Calculated properties

DFT-HSE06 run on 4H-SiC, pair made of a S substitutional on C and a C vacancy, lowest-energy configuration for each charge state (remark: a charge isn't stable at this strain; not checked against measurements) finished: CTL (+2/+1) referenced to the valence band edge, +2% in-plane biaxial strain on (001) = 1.684 eV